Y₅AgIn₄ [#123], (110) slab, slab thickness = 10.0 Å
functional: PET-MAD-S 1.6 (machine-learned potential)
surface energy: 0.99 J/m²

Ta₂Si [#140], (100) slab, slab thickness = 15.3 Å
functional: r2SCAN+SOC
remark: doubtful: it includes the strain energy of another functional's geometry
surface energy: 3.45 J/m²

CsAuC₂ [#123], (110) slab, slab thickness = 6.7 Å
functional: optB88-vdW
remark: doubtful: it includes the strain energy of another functional's geometry
surface energy: 0.22 J/m²

Sr₄Au₂N [#139], (001) slab, slab thickness = 15.7 Å
functional: HSE06
remark: doubtful: it includes the strain energy of another functional's geometry
surface energy: 0.35 J/m²

RuPt3 [P4/mmm], (110) surface, 5.8 Å film
functional: PET-MAD-S 1.6 (machine-learned potential)
surface energy: 2.26 J/m²

Sc₄RhPd₂Ga [#166], (10-10) slab, slab thickness = 4.0 Å
functional: r2SCAN+SOC
remark: doubtful: it includes the strain energy of another functional's geometry
surface energy: 1.52 J/m²

TiGa [#141], (001) slab, slab thickness = 14.4 Å
functional: LDA
remark: doubtful: it includes the strain energy of another functional's geometry
surface energy: 1.59 J/m²

Sr2AsI [R-3m], (11-20) surface, 13.7 Å film
functional: PET-OMAD-S (machine-learned potential)
surface energy: 0.61 J/m²

SrAl2As2 [P63/mmc], (11-20) surface, 8.0 Å film
functional: HSE06
remark: doubtful: it includes the strain energy of another functional's geometry
surface energy: 0.77 J/m²

AlSiP₃ [#62], (100) slab, slab thickness = 11.7 Å
functional: HSE06
remark: doubtful: the cells may differ in a second way, such as a distortion that only some of them made, so their differences needn't come from the stated change
surface energy: 0.90 J/m²

VN [#109], (110) slab, slab thickness = 7.5 Å
functional: LDA
remark: doubtful: it includes the strain energy of another functional's geometry
surface energy: 3.81 J/m²

V3Mo2Ru [Cmmm], (010) surface, 12.8 Å film
functional: r2SCAN
surface energy: 2.92 J/m²

Sr₂Ni₃ [#164], (10-10) slab, slab thickness = 7.0 Å
functional: PET-OMat-S (machine-learned potential)
surface energy: 0.95 J/m²

Co [#191], (0001) slab, slab thickness = 11.2 Å
functional: PET-OMat-S (machine-learned potential)
surface energy: 2.69 J/m²
lab value: Co (phase not stated): mean surface energy = 2.282 J/m² (high temperature, printed temperature unit doubtful)

WRhPt [I4mm], (110) surface, 9.7 Å film
functional: PBEsol
surface energy: 3.02 J/m²

In₂AlF₆ [#12], (010) slab, slab thickness = 3.6 Å
functional: SevenNet-l3i5 (machine-learned potential)
surface energy: 0.15 J/m²

WPt₄Cu₃ [#139], (100) slab, slab thickness = 5.8 Å
functional: LDA
remark: doubtful: it includes the strain energy of another functional's geometry
surface energy: 2.85 J/m²

Mg₂Zn₃Se₂Te₃ [#160], (11-20) slab, slab thickness = 8.5 Å
functional: PBEsol
surface energy: 0.33 J/m²

Mn3Co7 [P4/mmm], (101) surface, 4.8 Å film
functional: PET-OMat-S (machine-learned potential)
remark: not the ground state
surface energy: 2.62 J/m²

Co3Pd [I4/mmm], (100) surface, 5.4 Å film
functional: r2SCAN+rVV10
surface energy: 2.52 J/m²

Pt₆Ni₅Al [#12], (100) slab, slab thickness = 12.9 Å
functional: PBEsol
surface energy: 1.94 J/m²

Ti₂TaC₂N [#164], (10-10) slab, slab thickness = 5.3 Å
functional: MACE-MPA-0 (machine-learned potential)
surface energy: 3.22 J/m²

NbVMn₂ [#123], (110) slab, slab thickness = 8.3 Å
functional: PBEsol
remark: doubtful
surface energy: 2.95 J/m²

Sc₃RhCo₂Ge₃ [#38], (010) slab, slab thickness = 22.1 Å
functional: N12
remark: doubtful: it includes the strain energy of another functional's geometry
surface energy: 2.24 J/m²